DFT (r2SCAN) run on BaHfSe3 in Cmcm, (001) slab, 13.0-Å-thick slab finished: surface energy γ = 0.42 J m-2
PET-MAD-S 1.6 (machine-learned potential) run on full-Heusler HfNi2Sn in Fm-3m, Sc substitutional on Hf (Sc_{Hf}), 1-in-8 replacement finished: substitution energy E_sub = -0.36 eV
DFT-PBEsol run on Rb2MnF5 in P4/mmm (remark: not the ground state) finished: polycrystalline shear modulus in the Voigt-Reuss-Hill approximation = 10.74 GPa, VRH-averaged elastic modulus E = 27.81 GPa, C11 = 40.05 GPa, C12 = 5.38 GPa, C13 = 13.21 GPa, C33 = 70.78 GPa
HSEsol run on AuCuSi in F-43m, neutral O interstitial defect (O_{i}), cell size N_atoms = 24 finished: density of states within about 0.4 eV of the Fermi energy = 0.273 states/eV per atom
optPBE-vdW run on K2NaIrCl6 in I4/m, F substituting for Cl (2-fold site), 1 in 18 (remark: doubtful: it includes the strain energy of another functional's geometry) finished: substitution energy E_sub = -1.23 eV
DFT-PBEsol run on MgZrAl, (10-10)-oriented film, ~14 Å thick, indexed on the ordered crystal's axes, outermost Al replaced by Si finished: E_vac − EF = 3.88 eV
DFT-PBEsol run on LaScSe2 in R-3m finished: volume = 23.2 Å3/atom
DFT (r2SCAN) run on YLu2ScO6 in R3 finished: cell parameter a = 5.595 Å, unit-cell edge length c = 14.74 Å
r2SCAN+SOC run on Pd3Cu in P6_3/mmc, (0001) slab, 4.4-Å-thick slab (remark: doubtful) finished: density of states within about 0.2 eV of the Fermi energy = 1.262 states/eV per atom
PET-OMat-S (machine-learned potential) run on RuPt2Ni2Al5 in P4mm finished: volume = 13.4 Å3/atom
SevenNet-l3i5 (machine-learned potential) run on Ir3Co4 in R-3m finished: C44 = 112.5 GPa, VRH Poisson's ratio = 0.306, longitudinal wave velocity of the polycrystalline aggregate = 5.455 km/s, aggregate shear-wave velocity VS = 2.884 km/s, ΘD (elastic) = 411.0 K
DFT (r2SCAN) run on BaSr2CaS4 in Cmmm finished: aggregate shear-wave velocity VS = 3.041 km/s, ΘD (elastic) = 331.3 K
DFT (r2SCAN) run on NiHgF6 in R-3, Pt substitutional on Ni (Pt_{Ni}), 1-in-4 replacement finished: cell parameter a = 5.019 Å, unit-cell edge length c = 14.24 Å, doped-site bond distance d_avg, averaged over the 6 nearest neighbours = 1.944 Å, relative variation of the volume per atom = 3.286 %
vdW-DF3-opt1 run on VPt3Zn2 in P4/mmm, (101) slab, 10.7-Å-thick slab finished: calculated energy gap = 0.00 eV
DFT-PBEsol run on TlNbOF4 in C2 finished: min. internuclear distance = 1.779 Å
DFT (r2SCAN) run on WPt6Au in P4/mmm, Pd substitutional on Au (Pd_{Au}), 1-in-4 replacement finished: cell parameter a = 3.967 Å, unit-cell edge length c = 7.855 Å, doped-site bond distance d_avg, averaged over the 12 nearest neighbours = 2.824 Å, relative variation of the volume per atom = -0.532 %